HLE17 predicts that MgZrCo4 in F-43m has a magnetization M of 0.66 μB/atom.
r2SCAN+rVV10 gives CoNi₃S₄ in P4̄3m, No. 215 a magnetization M of 0.17 μB/atom.